First-principles data

When Co11PbSi4 (Pm-3m) is calculated with PBEsol+DMFT, the largest lasting moment of a d shell in the paramagnet is 1.602 μB and the largest instantaneous moment of a d shell is 1.840 μB. We ran r2SCAN on the (0 0 1) surface plane of monoclinic Zr3CoBi (P21/m, monoclinic) (13.9 Å film) and found that its work function is 3.29 eV. When a neutral Mo antisite on the Ag site (Mo_Ag) in monoclinic Mo7Ag (C2/m, monoclinic) (32-atom cell, Ag-rich) is calculated with HSE06 (remark: doubtful: it includes the strain energy of another functional's geometry), the formation energy is -2.69 eV. When Fe5SbAs3 (Imm2) is calculated with PET-OMat-S (machine-learned potential), the transverse speed of sound in a polycrystal is 2.620 km/s and the elastic Debye temperature is 354.9 K. We ran LDA on the (11-20) surface plane of trigonal Sc3Sb2S (P-3m1, trigonal) (5.9 Å film) and found that its density of states within about 0.2 eV of the Fermi level is 0.531 states/eV per atom. We ran PET-OMat-S (machine-learned potential) on the (1 0 0) surface plane of tetragonal ScIn2AlN4 (I-4, tetragonal) (4.8 Å film) and found that its surface energy is 1.88 J/m². We ran PBEsol on the (1 0 1) surface plane of tetragonal W3MoCr2 (P4/mmm, tetragonal) (5.8 Å film) and found that its surface energy is 3.83 J/m². We ran rev-vdW-DF2 on a thin (100)-oriented layer of VWRu (about 8 Å thick, with Os for the outermost Ru) and found that its density of states within about 0.2 eV of the Fermi level is 1.011 states/eV per atom.